{"compound": "an As vacancy with added H near the interface of Al2O3 on cation-terminated In0.5Ga0.5As(001)", "system": "7.9 Å into the In0.5Ga0.5As from interface 1, the upper cation-terminated (001) face of In0.5Ga0.5As against Al2O3", "method": "r2SCAN", "remark": "one site in one model; not checked against measurements", "E_bind(H) referenced to H interstitial 7.3 Å deep in In0.5Ga0.5As, EF at valence-band maximum of In0.5Ga0.5As, positive for binding [eV]": 0.89, "binding energy of H (positive for bound) referenced to the H interstitial 7.3 Å deep in In0.5Ga0.5As, EF at midgap of In0.5Ga0.5As [eV]": 1.08, "energy gained by moving H from an interstitial site 7.3 Å into In0.5Ga0.5As to the bound site, EF at the conduction-band edge of In0.5Ga0.5As [eV]": 1.27}